Computed values

* tetragonal Ba4AsTe2I (I4/mmm, No. 139): DFT (r2SCAN) elastic constant C13 10.26 GPa, elastic constant C33 58.41 GPa, elastic constant C44 11.23 GPa, Poisson's ratio (Hill average) 0.258, longitudinal speed of sound in a polycrystal 3.236 km/s, transverse speed of sound in a polycrystal 1.849 km/s
* tetragonal MgIn2 (I4/mmm, No. 139): DFT (PBEsol) elastic constant C13 36.78 GPa, elastic constant C33 64.94 GPa, elastic constant C44 6.43 GPa, Poisson's ratio (Hill average) 0.409, longitudinal speed of sound in a polycrystal 3.067 km/s, transverse speed of sound in a polycrystal 1.204 km/s